Simulation summary

With r2SCAN+rVV10, we obtain for the etch step (*Si)2(*SiF)SiF + Br(g) → (*Si)2SiBrF + *SiF• (Br• breaking the Si-Si dimer bond) on (2×1) Si(100) with F on every dimer atom, one each (periodic surface cell, 1.18 nm² in area) a length of the new Si-Br bond in the product of 2.23 Å.